First-principles data

When a freestanding (112)-oriented tetragonal Hf0.5Zr0.5O2 (P42/nmc) thin film with a thickness of 8 cation layers (indices in the a, b, c = 3.6, 3.6, 5.2 Å setting, Hf/Zr alternating plane by plane, after adsorption of 1 HCl per side per 37 Å² cell) is calculated with one-shot HSE06 on r²SCAN+rVV10 orbitals and geometries (remark: not checked against measurements; it may have no barrier to the lower form; sensitive to the arrangement of H; only metastable; the k-mesh can miss a band edge), the electron affinity (from the bulk band edge, face with the higher vacuum level) is 3.63 eV and the electron affinity (from the bulk band edge, face with the lower vacuum level) is 3.49 eV.